Simulation summary

With r2SCAN+rVV10, we obtain for the band of the Si-O stretch of OH bonded to Si (mixed with the motion of the slab's own bonds; the 2nd highest in wavenumber of 3 such; 3 modes per cell) at the reacting site after the step O-H* + O-Ru(C5H5)* → (O)2Ru* + CpH (earlier: RuCp2 binds at O-H and loses Cp as CpH) on amorphous SiO2 surface model (OH coverage = 4.1 nm⁻²) (cell area 1.5 nm²) (remark: one small patch, and a learned potential made the glass; the product may have lower forms) a ⟨d⟩ of the stretching bonds of 1.623 Å, a Cartesian interatomic force constant along the bond of 27.7 eV/Å² and a proportion of the band due to the named motion of 68 %.